bixbyite In2O3 in Ia-3, Sn on In's site next to a vacancy of In, charge -1, spin 1/2, on the In site with 6 O at a mean 2.18 Å and the In site with 6 O at a mean 2.19 Å, about C1 symmetry, nucleus: In with 6 O at 2.08 to 2.28 Å, 2.28 Å from the atom with the most spin | PBEsol on HSE06 geometries (remark: this charge is never the stable one) | C_Q(¹¹⁵In) -102 MHz | Voronoi atomic spin population ρ -0.006 electrons